Simulation summary

Q: What does PBE0-D3(BJ)//ωB97X-D3(BJ) give for the gas-phase ligand exchange SiHCl3 + SiF4 → SiHCl2F + SiClF3 (remark: not checked against measurements)?
A: The activation enthalpy at 298 K (from separated reactants, singlet path) is 157.6 kJ/mol.

Task: estimate the PBE0-D3(BJ)//ωB97X-D3(BJ) result for InCl$_3$ + PH$_3$ → In(PH$_2$)Cl$_2$ + HCl (gas-phase protonolysis) (remark: the same calculation in ωB97M-V missed its lab check on activation energies).
Answer: activation enthalpy at 298 K (from separated reactants, singlet path) 35.2 kJ/mol